Computed values

Q: What does r2SCAN meta-GGA give for SnCdMgS3 (P3m1)?
A: The theoretical smallest direct gap is 1.553 eV.

Task: estimate the GGA-PBEsol result for Sc4NbV3Si4 (I-42m).
Answer: density of states within about 0.4 eV of the Fermi level 0.828 states/eV per atom, spin polarisation near the Fermi level 0.16 %, highest zone-centre vibration of the computed cell 372.6 cm⁻¹ and largest spin moment on one atom 0.134 μB